Simulation summary

Calculations on chromium at an interstitial site in zincblende Si<sub>0.5</sub>Ge<sub>0.5</sub> (an ordered alloy, charge +1, spin 5/2, about Td symmetry, nucleus: Si with 4 Ge at 2.40 Å, 4.62 Å from the atom with the most spin, mean of 12 alike) with r2SCAN on HSE06 geometries (remark: the isotropic part lacks core polarization) yield an isotropic ²⁹Si hyperfine parameter A<sub>iso</sub> of -3.27 MHz and an axial spin-dipolar term b of the ²⁹Si A-tensor (A∥ = a<sub>iso</sub> + 2b) of -0.19 MHz.

Calculations on a pair made of chlorine substituting for carbon and aluminum substituting for silicon in 4H-SiC (4H polytype, charge -1, spin 1/2, on the hexagonal site of C and the quasi-cubic site of Si, about C1 symmetry, nucleus: Si with 3 C at 1.83 to 1.84 Å, 1 Cl at 2.47 Å and 1 Si at 2.63 Å, with the most spin) with hybrid DFT (HSE06) (remark: the isotropic part lacks core polarization) yield an isotropic ²⁹Si hyperfine parameter A<sub>iso</sub> of -128 MHz and an axial spin-dipolar term b of the ²⁹Si A-tensor (A∥ = a<sub>iso</sub> + 2b) of -45.4 MHz.

Calculations on interstitial Rh in beta-Si3N4 (P63/m) (charge -2, spin 1/2, about C3h symmetry, nucleus: Si with 4 N at 1.73 to 1.75 Å, 3.08 Å from the atom with the most spin, mean of 6 alike) with hybrid DFT (HSE06) (remark: this charge is never the stable one; the isotropic part lacks core polarization) yield an isotropic ²⁹Si hyperfine parameter A<sub>iso</sub> of 2.51 MHz and an axial spin-dipolar term b of the ²⁹Si A-tensor (A∥ = a<sub>iso</sub> + 2b) of -0.29 MHz.

Calculations on a pair made of substitutional indium and substitutional gold in diamond cubic Si (charge -1, spin 1/2, about Cs symmetry, nucleus: Si with 4 Si at 2.35 to 2.37 Å, 2.36 Å from the atom with the most spin, mean of 2 alike) with PBEsol on HSE06 geometries (remark: the isotropic part lacks core polarization) yield an isotropic ²⁹Si hyperfine parameter A<sub>iso</sub> of -10.8 MHz and an axial spin-dipolar term b of the ²⁹Si A-tensor (A∥ = a<sub>iso</sub> + 2b) of -3.14 MHz.

With r2SCAN on HSE06 geometries, we obtain for a pair made of lanthanum substituting for hafnium and fluorine substituting for oxygen in zircon-type HfSiO<sub>4</sub> (charge -1, spin 1/2, about Cs symmetry, nucleus: Si with 3 O at 1.64 to 1.65 Å and 1 F at 1.85 Å, with the most spin) (remark: this charge is never the stable one; the isotropic part lacks core polarization) an isotropic ²⁹Si hyperfine parameter A<sub>iso</sub> of -624 MHz and an axial spin-dipolar term b of the ²⁹Si A-tensor (A∥ = a<sub>iso</sub> + 2b) of -38.7 MHz.

Calculations on Si on Hf's site next to Ti on Hf's site in monoclinic HfO2 (P21/c) (charge +1, spin 1/2, about C1 symmetry, nucleus: Si with 5 O at 1.70 to 1.88 Å, part of the defect, 1.77 Å from the atom with the most spin) with hybrid DFT (HSE06) (remark: a lower, rearranged state exists; the isotropic part lacks core polarization) yield an isotropic ²⁹Si hyperfine parameter A<sub>iso</sub> of 17.2 MHz and an axial spin-dipolar term b of the ²⁹Si A-tensor (A∥ = a<sub>iso</sub> + 2b) of -0.53 MHz.

With r2SCAN on HSE06 geometries, we obtain for Zr on Si's site next to Zr on Si's site in α-quartz SiO2 (P3221) (charge -1, spin 1/2, about C1 symmetry, nucleus: Si with 4 O at 1.58 to 1.63 Å, 5.15 Å from the atom with the most spin) (remark: a lower, rearranged state exists; the isotropic part lacks core polarization) an isotropic ²⁹Si hyperfine parameter A<sub>iso</sub> of -11.1 MHz and an axial spin-dipolar term b of the ²⁹Si A-tensor (A∥ = a<sub>iso</sub> + 2b) of -0.84 MHz.

With DD-PBE0 on HSE06 geometries, we obtain for a vacancy of O next to a vacancy of O in ZrSiO4 (I41/amd) (charge +1, spin 1/2, about C2v symmetry, nucleus: Si with 4 O at 1.63 to 1.65 Å, 5.47 Å from the atom with the most spin, mean of 2 alike) (remark: the isotropic part lacks core polarization) an isotropic ²⁹Si hyperfine parameter A<sub>iso</sub> of -11.3 MHz and an axial spin-dipolar term b of the ²⁹Si A-tensor (A∥ = a<sub>iso</sub> + 2b) of -0.47 MHz.

Calculations on a pair made of silicon substituting for zirconium and silicon substituting for zirconium in m-ZrO<sub>2</sub> (charge -1, spin 1/2, about C1 symmetry, nucleus: Si with 4 O at 1.64 to 1.67 Å, part of the defect, 5.87 Å from the atom with the most spin) with PBEsol on HSE06 geometries (remark: this charge is never the stable one; the isotropic part lacks core polarization) yield an isotropic ²⁹Si hyperfine parameter A<sub>iso</sub> of 0.02 MHz and an axial spin-dipolar term b of the ²⁹Si A-tensor (A∥ = a<sub>iso</sub> + 2b) of -0.04 MHz.